Calculated properties

ωB97X-D3(BJ) predicts that gaseous TiCl3(OPh)⁻ (doublet, anion of: trichloro(phenoxo)titanium) has a Ti-Cl distance (center to ligand) of 2.292 Å, a Ti-O distance of 1.865 Å, a smallest Cl-Ti-Cl angle of 109 degrees, a largest Cl-Ti-Cl angle of 110 degrees, a smallest Cl-Ti-O angle of 105 degrees and a largest Cl-Ti-O angle of 117 degrees.
ωB97X-D3(BJ) gives the gas-phase ligand exchange TiI4 + BCl3 → TiClI3 + BCl2I a Ti-Cl distance (new bond in the first product) of 2.15 Å, a Ti-Cl Mayer bond order (new bond in the first product) of 1.23, a Hirshfeld charge on the Ti in the first product of 0.23 e, a B-I distance (new bond in the second product) of 2.11 Å, a B-I Mayer bond order (new bond in the second product) of 1.32 and a Hirshfeld charge on the B in the second product of 0.11 e.
r2SCAN meta-GGA gives the Ti-Cl pair (Ti on Cu's site and Cl on Cu's site) in Cu in Fm-3m (108-site supercell) a Ti-Cl distance (in the most stable configuration found) of 2.35 Å.
ωB97X-D3(BJ) predicts that gaseous TiCl3(NEt2)⁻ (doublet, anion of: trichloro(diethylamido)titanium) has a Ti-Cl distance (center to ligand) of 2.320 Å, a Ti-N distance of 1.897 Å, a smallest Cl-Ti-Cl angle of 110 degrees, a largest Cl-Ti-Cl angle of 115 degrees, a smallest Cl-Ti-N angle of 104 degrees and a largest Cl-Ti-N angle of 109 degrees.
ωB97X-D3(BJ) gives the insertion channel of the gas-phase SiH2 + Ti(CH3)Cl3 reaction leading to Ti(SiH2Cl)(CH3)Cl2 a Ti-Cl distance (reacting bond in the first reactant) of 2.17 Å, a Ti-Cl Mayer bond order (reacting bond in the first reactant) of 1.15 and a Hirshfeld charge on the Ti in the first reactant of 0.45 e.
ωB97X-D3(BJ) gives the Ti(CH3)Cl3 + Si2H6 → Ti(SiH3)(CH3)Cl2 + SiH3Cl silylation transition state in the gas phase (singlet path) a Ti-Cl distance (breaking bond) of 2.43 Å, a Ti-Cl Mayer bond order (breaking bond) of 0.60, a Si-Si distance (breaking bond) of 2.65 Å, a Si-Si Mayer bond order (breaking bond) of 0.42, a Ti-Si distance (forming bond) of 2.53 Å and a Ti-Si Mayer bond order (forming bond) of 0.71.
ωB97X-D3(BJ) gives an intermediate of the gas-phase ligand exchange TiCpCl3 + AlH3 → TiHCpCl2 + AlH2Cl (singlet, with both the old and the new bonds) a Ti-Cl distance (bond that the reaction breaks) of 2.50 Å, a Ti-Cl Mayer bond order (bond that the reaction breaks) of 0.58, a Al-H distance (bond that the reaction breaks) of 1.68 Å, a Al-H Mayer bond order (bond that the reaction breaks) of 0.45, a Ti-H distance (bond that the reaction forms) of 1.81 Å and a Ti-H Mayer bond order (bond that the reaction forms) of 0.49.
ωB97X-D3(BJ) predicts that gaseous TiCl(OMe)2 (name: chlorodimethoxotitanium) has a Ti-Cl distance of 2.250 Å, a Ti-O distance (center to ligand) of 1.777 Å, a Cl-Ti-O angle of 120 degrees and a O-Ti-O angle of 121 degrees.